DFT results

r2SCAN+D3(BJ) gives Ta2MoWS8 (P1) a mass per unit volume of 6.705 g/cc, a mean nearest-neighbour (NN) spacing of 2.419 Å, a length of lattice vector a of 6.342 Å, a lattice parameter b of 6.508 Å, a c-axis length of 6.516 Å and an average distance from W to its 6 nearest neighbors of 2.414 Å.
r²SCAN gives orthorhombic Ge$_3$TiO$_8$ (Pmmm, #47) a mass per unit volume of 5.671 g/cc, a mean nearest-neighbour (NN) spacing of 1.889 Å, a length of lattice vector a of 2.881 Å, a lattice parameter b of 6.317 Å, a c-axis length of 6.336 Å and a mean bond length between the Ti site and its 6 nearest neighbours of 1.935 Å.
r²SCAN predicts that Co2SnGe2 (P-3m1) has a mass per unit volume of 8.369 g/cc, a mean nearest-neighbour (NN) spacing of 2.370 Å, a length of lattice vector a of 4.338 Å, a c-axis length of 4.650 Å and a mean bond length between the Sn site and its 6 nearest neighbours of 2.592 Å.
r²SCAN gives Ta3NbW2Mo2 (I4mm) a mass per unit volume of 14.85 g/cc, a mean nearest-neighbour (NN) spacing of 2.785 Å, a length of lattice vector a of 4.553 Å, a c-axis length of 12.89 Å, an average distance from Ta to its 8 nearest neighbors of 2.790 Å and an average distance from Nb to its 8 nearest neighbors of 2.789 Å.
r²SCAN predicts that CdHf3N4 (Pm-3m) has a mass per unit volume of 12.29 g/cc, a mean nearest-neighbour (NN) spacing of 2.282 Å, a length of lattice vector a of 4.564 Å and a mean bond length between the Cd site and its 6 nearest neighbours of 2.282 Å.
HSE06 gives trigonal Rb$_3$ClI$_2$ (P$\bar{3}$m1, #164) a mass per unit volume of 3.266 g/cc, a mean nearest-neighbour (NN) spacing of 3.551 Å, a length of lattice vector a of 5.057 Å, a c-axis length of 12.52 Å and a mean bond length between the Rb site and its 6 nearest neighbours of 3.593 Å.
r²SCAN gives monoclinic BaPdO$_3$ (C2/m, #12) a mass per unit volume of 6.487 g/cc, a mean nearest-neighbour (NN) spacing of 2.158 Å, a length of lattice vector a of 10.01 Å, a lattice parameter b of 5.701 Å, a c-axis length of 5.317 Å and a β (conventional cell) of 100.2 degrees.
r²SCAN predicts that cubic RhSn$_2$ (Fm$\bar{3}$m, #225) (-1% (001) biaxial strain) has a mass per unit volume of 8.921 g/cc, a mean nearest-neighbour (NN) spacing of 2.740 Å, a d$_{min}$(Sn–first shell) of 2.740 Å, a maximum distance from Sn to its first-shell neighbors of 2.740 Å and an out-of-plane strain normal to (001) of 1.154 %. In experiments on unstrained RhSn2 (CoGe2 type), the density is 9.39 g/cm³ (low-temperature form).
PBEsol predicts that tetragonal InAs (P4$_2$/mnm, #136) has a mass per unit volume of 5.279 g/cc, a mean nearest-neighbour (NN) spacing of 2.622 Å, a length of lattice vector a of 7.436 Å, a c-axis length of 4.317 Å and a mean bond length between the As site and its 4 nearest neighbours of 2.644 Å. When InAs (cubic, F-43m) is measured, the density is 5.667 g/cm³ (300 K).
r2SCAN+D3(BJ) gives monoclinic SrSc$_2$O$_4$ (C2/m, #12) a mass per unit volume of 4.114 g/cc, a mean nearest-neighbour (NN) spacing of 2.051 Å, a length of lattice vector a of 19.90 Å, a lattice parameter b of 3.459 Å, a c-axis length of 5.665 Å and a β (conventional cell) of 90.29 degrees. When SrSc2O4 (Pnma) is measured, the density is 4.59 g/cm³.
r2SCAN+D3(BJ) gives BiSb3Te4Br4 (Cm) a mass per unit volume of 5.617 g/cc, a mean nearest-neighbour (NN) spacing of 2.963 Å, a length of lattice vector a of 14.51 Å, a lattice parameter b of 8.414 Å, a c-axis length of 8.264 Å and a β (conventional cell) of 124.6 degrees.
r²SCAN gives rhombohedral RbTlO$_2$ (R3m, #160) a mass per unit volume of 7.871 g/cc, a mean nearest-neighbour (NN) spacing of 2.456 Å, a length of lattice vector a of 3.465 Å, a c-axis length of 19.59 Å and a mean bond length between the Rb site and its 6 nearest neighbours of 2.874 Å.